Simulation summary

Calculations on trigonal TaHf₅C₂ in P3m1, trigonal with PBEsol yield a compression modulus of 151 GPa.
Calculations on Ba2NbO4 in I4/mmm with MACE-MPA-0 (machine-learned potential) yield a compression modulus of 80 GPa.
With PET-MAD-S 1.6 (machine-learned potential), we obtain for monoclinic Pd₆Ca₂Sb in C2/m, monoclinic a compression modulus of 103 GPa.
Calculations on orthorhombic RhZr in Cmcm, orthorhombic with r2SCAN yield a compression modulus of 174 GPa.